4H-SiC (P63mc) with In on 2.08% of the C sites (1.0×10²¹ cm⁻³), periodic array of neutral dopants, site beside 4 Si (hexagonal), at the undoped r2SCAN lattice, site symmetry 3m, no spin-orbit coupling by r2SCAN (remark: not checked against measurements; another form is close in energy, and other methods may prefer it) -> calculated mean energy of the lowest minority-spin In p level in the gap (above the valence band edge) 1.29 eV, calculated bottom of the lowest minority-spin In p level in the gap (above the valence band edge) 1.23 eV, calculated top of the lowest minority-spin In p level in the gap (above the valence band edge) 1.32 eV, filling of the lowest minority-spin In p level in the gap 100 %, share on In of the lowest minority-spin In p level in the gap 30 %